Computed values

Crystal, Symmetry, Theory, Result
YbCsGeS3, "Cmcm, no. 63", r²SCAN+rVV10, volume magnetization μ0M 0.011 T; spin polarization ratio at the Fermi level -89 %
NaU(SO4)2·H2O, "P3_221, no. 154", r²SCAN+U, volume magnetization μ0M 0.19 T